DFT results

When K1 Mo1 Na1 S4 (space group P21/m) is calculated with r²SCAN+rVV10, the ΔE_hull is 30 meV per atom, the E_coh per atom is 3.93 eV/atom and the crystal density is 2.61 g/cc.